First-principles data

When Ag1 Bi8 Cu7 O8 S8 [P-4m2, tetragonal] is calculated with r2SCAN+rVV10 with the gap of HSE06, with independent particles, the imaginary part of the film's refractive index at 248 nm is 1.58 and the film refractive index at 248 nm is 2.83.
We ran r2SCAN+rVV10 with the gap of HSE06, with independent particles on Bi3SbS6 [P21] and found that its imaginary part of the film's refractive index at 248 nm is 2.73 and its film refractive index at 248 nm is 2.56.
We ran r2SCAN with the gap of HSE06, with independent particles on Ag2 B1 In1 Se4 [I-4, tetragonal] and found that its imaginary part of the film's refractive index at 248 nm is 1.27 and its film refractive index at 248 nm is 2.81.
When Nb1 O2 Ti1 [R-3m, rhombohedral] is calculated with r2SCAN, with independent particles, the imaginary part of the film's refractive index at 248 nm is 1.41 and the film refractive index at 248 nm is 2.16.
When Ag2 Cd1 Ge1 Te4 [I-4, tetragonal] is calculated with r2SCAN with the gap of HSE06, with independent particles, the imaginary part of the film's refractive index at 248 nm is 1.69 and the film refractive index at 248 nm is 2.55.
When Cu1 O6 Pt3 [Cmmm, orthorhombic] is calculated with r2SCAN+U, with independent particles, the imaginary part of the film's refractive index at 248 nm is 1.58 and the film refractive index at 248 nm is 2.04.
We ran r2SCAN with the gap of HSE06, with independent particles on BaHfS3 [P63/mmc] and found that its imaginary part of the film's refractive index at 248 nm is 1.29 and its film refractive index at 248 nm is 2.48.
We ran r2SCAN+rVV10 with the gap of HSE06, with independent particles on Hf1 Ir1 Pt1 Sb2 Sc1 [P3m1, trigonal] and found that its imaginary part of the film's refractive index at 248 nm is 2.04 and its film refractive index at 248 nm is 2.89.
When CuVO3 [R3c] is calculated with r2SCAN+U with the gap of HSE06, with independent particles, the imaginary part of the film's refractive index at 248 nm is 1.22 and the film refractive index at 248 nm is 2.78.
When Al1 Co2 Si1 [Fm-3m, cubic] is calculated with r2SCAN, with independent particles, the imaginary part of the film's refractive index at 248 nm is 1.37 and the film refractive index at 248 nm is 2.86.
We ran r2SCAN with the gap of HSE06, with independent particles on Be1 Hg2 Te3 [Cc, monoclinic] and found that its imaginary part of the film's refractive index at 248 nm is 1.65 and its film refractive index at 248 nm is 2.44.
We ran r2SCAN with the gap of HSE06, with independent particles on pyrochlore yttrium dititanate and found that its imaginary part of the film's refractive index at 248 nm is 0.64 and its film refractive index at 248 nm is 3.09.
When Os2 Ru1 Sn1 Ta2 Ti1 W3 [P4/nmm, tetragonal] is calculated with r2SCAN, with independent particles, the imaginary part of the film's refractive index at 248 nm is 3.02 and the film refractive index at 248 nm is 2.69.
When LaNiC2 [Amm2] is calculated with r2SCAN, with independent particles, the imaginary part of the film's refractive index at 248 nm is 1.41 and the film refractive index at 248 nm is 2.09.
We ran r2SCAN+rVV10, with independent particles on Sb2Se [P-3m1] and found that its imaginary part of the film's refractive index at 248 nm is 2.54 and its film refractive index at 248 nm is 1.02.
When ordered Ta0.5Nb0.5O [R-3m, rhombohedral] is calculated with r2SCAN, with independent particles, the imaginary part of the film's refractive index at 248 nm is 1.36 and the film refractive index at 248 nm is 1.83.
When Ge1 Mg1 Na1 Te3 [P-31m, trigonal] is calculated with r2SCAN with the gap of HSE06, with independent particles, the imaginary part of the film's refractive index at 248 nm is 1.57 and the film refractive index at 248 nm is 2.88.
When Ag1 Bi1 O6 Ti2 [R3, rhombohedral] is calculated with r2SCAN with the gap of HSE06, with independent particles, the imaginary part of the film's refractive index at 248 nm is 0.80 and the film refractive index at 248 nm is 3.03.
We ran r2SCAN, with independent particles on Sr4Ru3O10 [Cmce] and found that its imaginary part of the film's refractive index at 248 nm is 0.65 and its film refractive index at 248 nm is 2.11.
We ran r2SCAN+rVV10, with independent particles on Ga2 O1 Sr8 [C2/m, monoclinic] and found that its imaginary part of the film's refractive index at 248 nm is 1.14 and its film refractive index at 248 nm is 1.27.
We ran r2SCAN+rVV10, with independent particles on RhCdBi [F-43m] and found that its imaginary part of the film's refractive index at 248 nm is 1.61 and its film refractive index at 248 nm is 1.95.
When Ta8CN7 [Fm-3m] is calculated with r2SCAN, with independent particles, the imaginary part of the film's refractive index at 248 nm is 1.10 and the film refractive index at 248 nm is 1.83.
We ran r2SCAN, with independent particles on iridium trioxide [R-3c, rhombohedral] and found that its imaginary part of the film's refractive index at 248 nm is 1.29 and its film refractive index at 248 nm is 1.68.
We ran r2SCAN+U with the gap of HSE06, with independent particles on HgV2O6 [Pbcn] and found that its imaginary part of the film's refractive index at 248 nm is 1.82 and its film refractive index at 248 nm is 2.62.
When O10 Ta1 V3 [Pc, monoclinic] is calculated with r2SCAN+U with the gap of HSE06, with independent particles, the imaginary part of the film's refractive index at 248 nm is 1.49 and the film refractive index at 248 nm is 2.72.
We ran r2SCAN, with independent particles on N2 Sc1 Ta1 [P63/mmc, hexagonal] and found that its imaginary part of the film's refractive index at 248 nm is 1.16 and its film refractive index at 248 nm is 2.84.
We ran r2SCAN with the gap of HSE06, with independent particles on O6 Sn1 Sr1 Ti2 [Fm-3m, cubic] and found that its imaginary part of the film's refractive index at 248 nm is 1.47 and its film refractive index at 248 nm is 3.27.
We ran r2SCAN, with independent particles on B2 Ba1 Ir1 Os1 [Fdd2, orthorhombic] and found that its imaginary part of the film's refractive index at 248 nm is 1.77 and its film refractive index at 248 nm is 2.18.
We ran r2SCAN, with independent particles on Ba4 Nb4 O24 Pb3 Ti4 [P-42m, tetragonal] and found that its imaginary part of the film's refractive index at 248 nm is 1.40 and its film refractive index at 248 nm is 2.82.
When B3 Re4 W2 [Ima2, orthorhombic] is calculated with r2SCAN+rVV10, with independent particles, the imaginary part of the film's refractive index at 248 nm is 2.60 and the film refractive index at 248 nm is 2.70.
When Nb1 O10 V3 [Pc, monoclinic] is calculated with r2SCAN+U with the gap of HSE06, with independent particles, the imaginary part of the film's refractive index at 248 nm is 1.56 and the film refractive index at 248 nm is 2.82.
We ran r2SCAN, with independent particles on TiTa4N6 [P6322] and found that its imaginary part of the film's refractive index at 248 nm is 1.63 and its film refractive index at 248 nm is 2.78.